Calculated properties

formula, symmetry, case, theory, remark, result
Cs2SnCl4Br2, "I4/mmm, tetragonal", -, HSE06, doubtful, calculated widest band gap in the vicinity of the Fermi level 3.284 eV
L21 GdAu2In, -, "neutral Gd_In, 32-atom cell, μ_i = μ_i(pure element)", MACE-MPA-0 (machine-learned potential), -, ΔE_f -0.27 eV
Ca2Ir3PdGe4, "P-4m2, tetragonal", "neutral O_i, supercell of 30 atoms", r2SCAN, -, maximum change in position of a host atom 0.295 Å
Sn7ZnO8, "Amm2, orthorhombic", -, GW (G0W0@r2SCAN), -, calculated widest band gap in the vicinity of the Fermi level 1.214 eV; calculated energy gap between occupied and unoccupied states 1.214 eV
In3B2As4Sb, "P1, triclinic", -, r2SCAN, -, a-axis length 3.964 Å; unit-cell edge length b 5.649 Å; c 10.74 Å
In2Te5, "C2/m, monoclinic", "isolated sheet, N = 2 layers", LDA, -, electron affinity (EA) 4.27 eV
Y4SnN2S, "P-6m2, hexagonal", "neutral V_N, supercell of 32 atoms", LDA, -, density of states within about 0.4 eV of the Fermi energy 0.394 states/eV per atom
Nb4W5, "I4/mmm, tetragonal", "(100) surface, 4.8 Å thin film", r2SCAN, -, surface formation energy 3.83 J/m2
Co8Pt3, "C2/m, monoclinic", "(100) surface, 7.8 Å thin film", r2SCAN+rVV10, -, total magnetic moment per atom 1.58 μB per atom
Ba2Mg4Sn3Ge, "C222, orthorhombic", "Ag_Mg (site 3 of 3), 1 of 12 replaced", PBEsol, -, density of states within about 0.4 eV of the Fermi energy 0.333 states/eV per atom
KHfO3, "C2/c, monoclinic", "(110) surface, 7.7 Å thin film", HSE06, -, electron affinity (EA) 0.91 eV
Hf2ZrS2Se4, "C2/m, monoclinic", -, GLLB-SC, doubtful, conduction-band effective mass 0.55 m0
Au2SnBi, "Pmmn, orthorhombic", "(100) surface, 4.4 Å thin film", HSE06, doubtful, work function φ 4.16 eV
Pt2Al3, "P-3m1, trigonal", "Zr_Pt, 1 of 18 replaced", r2SCAN+SOC, -, density of states within about 0.4 eV of the Fermi energy 0.239 states/eV per atom
Ti3Ir2NiInAl2, "Amm2, orthorhombic", "neutral V_Ti (site 1 of 2), supercell of 27 atoms", r2SCAN, -, density of states within about 0.4 eV of the Fermi energy 0.507 states/eV per atom
Cr4ZnC2P, "P-6m2, hexagonal", -, PBEsol, -, stiffness matrix element C33 351.6 GPa; stiffness matrix element C44 129.3 GPa; VRH Poisson's ratio 0.261; polycrystalline longitudinal sound velocity 7.553 km/s; polycrystalline shear wave velocity 4.295 km/s; Debye temperature from elastic constants 650.6 K